{"compound": "LiH", "space_group": "Fm-3m", "method": "DFT-r2SCAN", "calculated energy gap [eV]": 3.57}
{"compound": "SnMoS4", "space_group": "No. 187", "system": "+1.5% biaxial strain in (0001), no Poisson relaxation", "method": "PET-MAD-S 1.6+D3(BJ) (machine-learned potential)", "lowest q = 0 optical phonon frequency ν_opt (minus sign if imaginary) [cm⁻¹]": -41.75}
{"compound": "RuCu", "space_group": "No. 221", "system": "at the lattice parameters of NiCu", "method": "DFT-r2SCAN", "average DOS within approximately ±0.2 eV of the Fermi level [states/eV per atom]": 0.919, "average band velocity magnitude at E_F [10⁵ m/s]": 4.798}
{"compound": "NaBiHf2O6", "space_group": "No. 99", "method": "MACE-MPA-0+D3(BJ) (machine-learned potential)", "E_f [eV/atom]": -2.86}
{"compound": "Cr7CdO12", "space_group": "No. 204", "method": "PBE+U", "E_f [eV/atom]": -2.04}
{"compound": "Tl2CsScF6", "space_group": "No. 87", "method": "DFT-r2SCAN", "E_f [eV/atom]": -3.07}
{"compound": "CdNaO2", "space_group": "P4/mmm", "method": "DFT-PBEsol", "cell length a [Å]": 3.286, "unit-cell parameter c [Å]": 4.485, "volumetric mass density [g cm⁻³]": 5.738, "average nearest-neighbor distance ⟨d_NN⟩ [Å]": 2.243}
{"compound": "Cu3Ni3P4Cl4", "space_group": "No. 44", "method": "DFT-PBE", "volumetric mass density [g cm⁻³]": 4.329, "average nearest-neighbor distance ⟨d_NN⟩ [Å]": 2.262, "cell length a [Å]": 6.449, "lattice constant b [Å]": 6.950, "unit-cell parameter c [Å]": 10.82, "average distance from the Cu site to its first coordination shell [Å]": 2.426}
{"compound": "FeCo4Ni3", "space_group": "No. 156", "method": "MEAM (force field)", "elastic constant C44 [GPa]": 77.28, "Poisson's ratio ν_H in the Hill approximation": 0.315, "aggregate compressional wave velocity V_P [km s⁻¹]": 6.091, "polycrystalline transverse sound velocity [km s⁻¹]": 3.163, "elastic Debye temperature θ_D [K]": 472.3}
{"compound": "Ti3MoSi8", "space_group": "No. 21", "method": "DFT-PBEsol", "volume per atom [A^3/atom]": 13.6}
{"compound": "Cd4Mg3ZnTe8", "space_group": "No. 119", "system": "at p = 0.5 GPa", "method": "MACE-MPA-0+D3(BJ) (machine-learned potential)", "volume per atom [A^3/atom]": 33.2}
{"compound": "V2Se3Te", "system": "two-dimensional (2D) nanosheet", "method": "DFT-PBE", "remark": "doubtful", "conduction band minimum below the vacuum level [eV]": 4.95}